DFT results

Compound	Space group	Case	Theory	Result
Hg7In2Se8S2	P-4	-	r2SCAN+rVV10	shear modulus 13 GPa; Young's modulus (Y) 35 GPa
Ba2CrS4	P2_1/m	-	r²SCAN	shear modulus 17 GPa; Young's modulus (Y) 42 GPa
Al2GeSe4	P-3m1	-	r2SCAN+D4	bulk modulus K 34 GPa
Co2BeSi	Fm-3m	(210) surface	r²SCAN	surface formation energy 2.86 J m-2
Ta3SiB4	P-6m2	-	r²SCAN	cell volume per atom 10.8 Å3/atom
Li2Cr2O7	P-1	-	r2SCAN+rVV10	bulk modulus K 40 GPa
RbKPbSnBr2Cl4	P2_1/m	-	r2SCAN+rVV10	enthalpy of formation -1.61 eV atom⁻¹
Mo7Tc2Pb	P4/nmm	-	PBEsol	enthalpy of formation 0.07 eV atom⁻¹
Mg2Hf3Se8	P2_13	-	r2SCAN+rVV10	enthalpy of formation -1.48 eV atom⁻¹
La3Bi5O8I4Br4	Cmm2	-	r2SCAN+rVV10	bulk modulus K 37 GPa
Co7Ge2	Cmcm	-	r²SCAN	maximum local magnetic moment 1.65 μ_B; magnetisation μ0M 1.22 T; magnitude of the spin polarization at the Fermi level 50 %; ferromagnetic stabilization energy relative to the lowest competing magnetic order 34 meV per magnetic atom
Mg3Ni2	P-3m1	-	r²SCAN	calculated density 3.78 g/cc; energy relative to the most stable decomposition products 141 meV per atom; cohesive energy Ec 2.88 eV atom⁻¹; total DOS at the Fermi energy 0.53 per eV per atom